Calculated properties

Within vdW-DF2, TDMAH adsorbed on clean Ti(0001) (molecularly adsorbed at 0.84 per nm²) (remark: may include a change of the slab's magnetic state; at best metastable, as a reacted form is lower in r2SCAN+rVV10) is found to have a length of the shortest adsorbate-to-surface Hf-Ti bond of 3.03 Å.

Ni2VAl (Fm-3m) (r2SCAN structure) was studied in LAK + Boltzmann transport with a constant mean free path (remark: not checked against measurements; the lattice has imaginary phonons at 295 K in one or more functionals), where its transverse orbital magnetoresistance ratio averaged over three axes for field times mean free path of 100 T nm equals 0.53 %, its transverse orbital magnetoresistance ratio averaged over three axes for field times mean free path of 1000 T nm equals 31 %, its three-axis-averaged longitudinal orbital magnetoresistance at Bλ = 100 T·nm equals 0.22 % and its three-axis-averaged longitudinal orbital magnetoresistance at Bλ = 1000 T·nm equals 4.4 %.

the complexation reaction [SbF3(H2O)2] + F⁻ ⇌ [SbF4(H2O)]⁻ + H2O in aqueous solution was studied in PBE0-D3(BJ)/SMD//B3LYP-D4 with 12 explicit outer waters (remark: the same calculation in ωB97M-V/SMD missed its lab check; the method's mean absolute error on like measurements is 2.2 log units), where its log stability constant (log₁₀ K) at 25 °C equals 1.8.

Within LDA on r2SCAN+rVV10 geometries, Gd in place of Hf at the 180° domain wall on (010) in polar orthorhombic (Pca21) Hf0.5Zr0.5O2 (with the tetragonal pattern reversed and the polar layers in register, which is locally Pbca, cations ordered in planes that alternate along c, charge -1, defect at (0, 0, 0) of the non-polar parent's cell, one defect per 53 Å² of wall, wall moving with oxygen crossing the cation plane) (remark: not checked against measurements) is found to have a ΔE‡ for motion of the undefected domain wall, same area of wall of 0.766 eV.

the gas-phase reaction LaCp2(NCO) → LaCp2 + NCO was studied in PBE0-D3(BJ), where its length of the La-N bond to the dissociating ligand before dissociation equals 2.331 Å, its summed Wiberg-Mayer bond order to the departing ligand equals 0.73, its relaxed force constant of the breaking bond equals 162 N/m, its Σq_Bader over the atoms of the leaving ligand, reactant state equals -0.79 e and its vertical electronic dissociation energy (unrelaxed fragments) equals 514 kJ mol⁻¹.

a Si vacancy near the interface of pseudomorphic Si0.75Ge0.25 on Si(001) (7.5 Å into the Si from interface 1, at a site bonded to 4 Si) was studied in HSE06 hybrid DFT (remark: one site in one model), where its total spin moment in charge state -1 equals 1 μ_B, its shortest distance between Si atoms on opposite sides of the vacancy, charge state -1 equals 2.75 Å and its max. Hirshfeld spin per atom (Si, q = -1) equals 0.25 μ_B.

A Fe_i center in 3C-SiC (F-43m) (charge q = 0, 2S = 2) was studied in r2SCAN meta-GGA, where its minimum principal value of the onsite force-constant tensor Φii of the iron atom equals 16.4 eV/Å², its on-site force constant of Fe along the intermediate principal axis equals 22.6 eV/Å² and its on-site spring constant k_max of iron in the direction of greatest stiffness equals 22.6 eV/Å².

aqueous silicon–silicon bond oxidation in the SiH2(OH)–SiH2SiH3 cluster model of Si with peracetic acid as the oxidizer (stepwise oxidative pathway, 1 M etchant, 3 added explicit waters) was studied in ωB97M-V/SMD//B3LYP-D4 (remark: this method missed its lab check), where its largest free energy barrier at 25 °C measured from the reactants or any preceding minimum equals 85.3 kJ mol⁻¹, its log10 of the per-bond transition state theory rate in s⁻¹ at 25 °C in 1 M etchant equals -2.1 and its log_10 of the per-bond second-order Eyring rate constant (M⁻¹ s⁻¹) at 25 °C in the dilute limit equals -2.1.

Within DFT (PBEsol), a S_i center in zinc-blende SiGe (ordered alloy, at the energy minimum of the migration path) (remark: a rival form or path lies close; not checked against measurements) is found to have a P_min (q = 0), lowest principal value of the elastic dipole tensor Pij (P > 0 for expansion) of 3.1 eV, a median of the three elastic dipole tensor eigenvalues for the defect with charge 0 (positive when the crystal tends to expand) of 5.3 eV and a maximum eigenvalue of the elastic dipole tensor Pij for q = 0 (positive = expansive) of 21.3 eV.

Within ωB97M-V/SMD//B3LYP-D4 with no outer waters, the [Cu(P2O7)(H2O)4]²⁻ dianion in the aqueous phase (octahedral, doublet, ligand bound by 2 phosphoryl O; ligand, in any protonation state: pyrophosphate) is found to have an intrinsic atomic orbital partial charge on copper of 1.41 e, a Σq_IAO over the P2O7 ligand of -3.46 e, a ⟨q_IAO⟩ of the H₂O ligands of 0.01 e, a most positive H atomic charge (IAO) of 0.436 e and a Cu atomic spin density of 0.76.

Cl interstitial in amorphous Ga-Zn-O (Ga:Zn = 5:1) (position occupied in the -1 charge state by chloride, with bond distances of 2.42 Å (Ga–Cl) and 2.52 Å (Zn–Cl), εF at the CBM, Cl chemical potential taken from ½Cl2) was studied in DD-PBE0 (remark: a learned potential made the glass; not checked against measurements; one site in one model), where its formation energy at charge -1 equals -1.48 eV.

Within HSE06 on r2SCAN geometries, an O atom (bonded to 4 In at 2.18 to 2.59 Å) in amorphous In-Ga oxide (In:Ga = 3:1) (defect-free, quenched sample 3) (remark: such values missed their lab check; a learned potential made the glass; the sign means little, as η is near 1) is found to have a ¹⁷O quadrupole coupling constant (C_Q) of 2.22 MHz.

Within rev-vdW-DF2//r2SCAN+rVV10, an inhibitor layer of iodoethane (bound by EtI + H* → C2H5* + HI) on OH-terminated amorphous Al2O3 (7.2 OH nm⁻²) (1.11 nm² supercell) (remark: r2SCAN+rVV10 missed its lab check on layers' densities and losses; one patch of a glass that a learned potential made; the full layer is unfavourable at 200 °C and 100 Pa; the slab has a lower form) is found to have a saturation coverage θ_sat (filled until no sites remain or further molecules gain over 0.6 eV less than the first) of 4.5 molecules per nm².

Within optB88-vdW//rev-vdW-DF2, the reaction Ni(tmeda)* → Ni* + tmeda* on Si-terminated NiSi2(111) (tmeda: tetramethylethylenediamine) (remark: this method puts whole depositions too far uphill) is found to have a ΔE_rxn (species adsorbed separately) of 0.11 eV.

Si-N bond breaking by F⁻(aq) in SiCN modeled as a Si(NH2)3-N(CH3)2 cluster (3 additional explicit H₂O, etchant at 1 mol L⁻¹, associative reaction path) was studied in B3LYP-D4/C-PCM (remark: this method missed its lab check; ωB97M-V's Si-N barriers are far below those from measured etch rates), where its free energy rise between the two structures that determine the ωB97M-V barrier (25 °C) equals 79.4 kJ mol⁻¹.

Bi solute substituting for W at the 71° mixed dislocation with Burgers vector 1/2⟨111⟩ in W (Im-3m) (slip vector 1/2⟨111⟩ on (110), line sense along ⟨111⟩, one defect per 8.2 Å of dislocation length) was studied in r2SCAN on PBEsol geometries (remark: this method missed its lab check), where its Eb to the dislocation, positive if attractive equals 2.15 eV.

Within r2SCAN meta-GGA, a Si_Ga center in α-GaN (charge +1, C3v symmetry, local vibrational mode: the 4th highest of 5, 2-fold degenerate, in a phonon gap) is found to have a proportion of the vibrational mode's kinetic energy localised on the silicon of the defect of 0.42, a proportion of the vibrational mode's kinetic energy carried by an N neighbour 1.78 Å away from the Si of the defect (greatest share of 3 such neighbours) of 0.09, a mode kinetic energy fraction on N at 1.78 Å from the defect Si atom (2nd highest value among 3 such neighbors) of 0.08, a fraction of the mode's kinetic energy on an N atom 1.78 Å from the defect's Si (3rd largest fraction among 3 such atoms) of 0.08, a mode kinetic energy fraction on N at 1.79 Å from the defect's Si of 0.04 and a fractional contribution of a nearby gallium atom to the kinetic energy of the mode (greater of 2 such contributions) of 0.03.

a 3-layer stack of GaS in AbbA CaaC AbbA stacking (atomic planes listed from the bottom, A/B/C for anions and a/b/c for cations) was studied in rev-vdW-DF2 with spin-orbit coupling (remark: not checked against measurements), where its projected weight of the lowest-energy conduction band state on layer 2 from the bottom equals 41 % and its projected weight of the lowest-energy conduction band state on layer 3 from the bottom equals 30 %.

Ru(hfac)(CO) adsorbed on Ru(0001) (hfac: hexafluoroacetylacetonate) was studied in rev-vdW-DF2 (remark: this method missed its lab check), where its ΔEf (vs. Ru(s), CH4(g), H2O(g), HF(g), H2(g)) equals 9.77 eV.

Ir (Fm-3m) (under [110] uniaxial compressive stress) was studied in r2SCAN meta-GGA (remark: past the first instability in r2SCAN), where its elastic strain energy per atom under a compressive strain of 12% equals 606.2 meV/atom, its elastic strain energy per atom under a compressive strain of 14% equals 876.2 meV/atom, its elastic strain energy per atom under a compressive strain of 16% equals 1207.1 meV/atom, its elastic strain energy per atom under a compressive strain of 17.4% equals 1481.1 meV/atom, its elastic strain energy per atom under a compressive strain of 18% equals 1592.0 meV/atom and its elastic strain energy per atom under a compressive strain of 18.5% equals 1686.8 meV/atom.

The Ta–vacancy pair moving on the Ti sublattice in C54-TiSi2 (path: the lowest for long-range travel) was studied in DFT (PBEsol) (remark: a rival form or path lies close; not checked against measurements), where its volume of migration, defined as +∂Em/∂p equals 9.1 Å3, its biaxial strain sensitivity of the activation energy for migration, (001) plane, tension positive equals -129 meV/% and its strain sensitivity of the diffusion (migration) barrier, ∂Em/∂ε, uniaxial stress along [100], tension positive equals -30 meV/%.

Within B2GP-PLYP-D3(BJ)//ωB97X-D3(BJ), the gas-phase dissociative ionization e⁻ + GeEt3Cl → GeEt3⁺ + Cl + 2 e⁻ (remark: not checked against measurements) is found to have a minimum energy thermochemically required for the reaction at 0 K of 10.54 eV.

the antipolar Pbca polymorph of HfO2 with cerium on 6.25% of the metal sites (each cation plane normal to the polar phase's b axis filled before the adjacent one is started) (fully relaxed Hf30Ce2O64 supercell) was studied in DFT-LDA (remark: not checked against measurements), where its calculated band gap Eg (counting any defect levels) equals 2.30 eV.

A Cl atom (bonded to Si; one of 2 alike) of intact adsorbed SiHCl3 on pristine am-InGaZnO4 surface (adsorbate coverage of 0.86 per nm²) was studied in HSE06 ΔSCF on r2SCAN+rVV10 geometries (remark: not checked against measurements; one small patch, and a learned potential made the glass; partly dissociated, with a bond stretched by over 18%; at best metastable, as a reacted form is lower), where its Cl 2p3/2 binding energy shift relative to Cl bonded to Si in gas-phase SiHCl3 equals -0.77 eV.

A Si atom (in C6H18N3Si; bonded to 3 N, and to 2 Rh of the surface) of reacted SiH(NMe2)3 (split into C6H18N3Si (on Rh) and H (on Rh)) on clean Rh(111) (adsorbate coverage of 1.01 per nm²) was studied in r2SCAN+rVV10 (remark: other products may be lower), where its d_min(Si–N) equals 1.73 Å, its Si-N bond length (max) equals 1.83 Å, its closest Si–Rh contact distance to the surface equals 2.30 Å, its longest Si–Rh bond length to the surface equals 2.64 Å and its height above the topmost non-hydrogen atom of the adsorbate-free surface equals 2.1 Å.

Within scalar-relativistic ωB97M-V, an isolated pair of neutral K and In atoms (lowest electronic state found, head-on collision, by centre-of-mass energy) (remark: not checked against measurements) is found to have a distance of closest approach at 1 eV of 2.407 Å, a distance of closest approach at 3 eV of 2.116 Å, a distance of closest approach at 10 eV of 1.756 Å, a distance of closest approach at 30 eV of 1.436 Å, a distance of closest approach at 100 eV of 1.102 Å and a distance of closest approach at 300 eV of 0.832 Å.

Within scalar-relativistic r2SCAN, an isolated pair of neutral Mg and Lu atoms (lowest electronic state found, relative to the separate atoms) (remark: not checked against measurements) is found to have an interaction potential at an internuclear distance of 2 Å of 3.416 eV, an interaction potential at an internuclear distance of 2.2 Å of 1.783 eV, an interaction potential at an internuclear distance of 2.4 Å of 0.890 eV, an interaction potential at an internuclear distance of 2.6 Å of 0.259 eV, an interaction potential at an internuclear distance of 2.8 Å of -0.162 eV and an interaction potential at an internuclear distance of 3 Å of -0.358 eV.

gaseous GeF⁻ (triplet, anion of: fluorogermylidyne radical) was studied in B2GP-PLYP-D3(BJ)//ωB97X-D3(BJ) (remark: the singlet is spin-contaminated, so the true gap is probably about twice this), where its ΔE_elec(singlet − triplet) equals 0.23 eV.

An O atom (bonded to 3 In; to 3 In and 1 Ga without the defect; 3.84 Å from the defect) at an O vacancy (charge +2; the missing O was bonded to 3 In; nearest metals In at 1.9 Å, In at 2.3 Å, In at 2.4 Å, In at 3.1 Å and Ga at 3.2 Å) in amorphous InGaO_x (In/Ga = 1/1) was studied in LAK on r2SCAN geometries (remark: such values missed their lab check; a learned potential made the glass), where its ¹⁷O quadrupole coupling constant (C_Q) equals 4.02 MHz.

the oxidation of the Si-Si linkage in Si(OH)3-SiH3 (a molecular model of silicon) in aqueous media with H2O2 as the oxidant (stepwise oxidative pathway, 1 M etchant, 3 added explicit waters) was studied in ωB97M-V/SMD//B3LYP-D4 (remark: this method missed its lab check), where its contribution of the gas-phase electronic energy to Δ‡G at T = 25 °C equals -32.8 kJ mol⁻¹, its continuum solvation term of the activation Gibbs energy ΔG‡ at 25 °C equals 76.6 kJ mol⁻¹, its ΔZPE‡ at 25 °C equals 4.6 kJ mol⁻¹, its thermal enthalpy contribution to ΔG‡ at 25 °C equals -3.8 kJ mol⁻¹ and its entropic contribution (−TΔS‡) to the Gibbs free energy of activation at 25 °C equals 59.8 kJ mol⁻¹.

one added water molecule (whole or as two hydroxyls) in amorphous In-Ga-Zn oxide (In:Ga:Zn = 5:1:3) (at a site beside a void where it rests at charge 0 as two hydroxyls, with O bonded to In at 2.09 Å, In at 2.21 Å, and O bonded to Zn at 2.06 Å, In at 2.16 Å, In at 2.45 Å, Fermi level at the conduction band minimum, against water vapour) was studied in HSE06 (relaxed in HSE06) (remark: a learned potential made the glass; not checked against measurements, and a related check on crystals missed; without dispersion; one site in one model; includes a lasting rearrangement of the glass), where its formation energy at charge 0 equals -1.18 eV.

The band of the bend of NH bonded to two Si (the 2nd highest in wavenumber of 3 such; 3 modes per cell) on amorphous Si3N4 surface terminated with 4.3 NH2 and 4.3 NH groups per nm² (cell area 1.2 nm²) was studied in DFT (PBEsol) (remark: not checked against measurements; one small patch, and a learned potential made the glass; rough, from few k-points), where its IR band intensity per simulation cell (sum over both field directions parallel to the surface) equals 1300 km/mol.